BiInO4 (space group Cmmm, #65) | DFT-PBEsol | calculated band gap 0.00 eV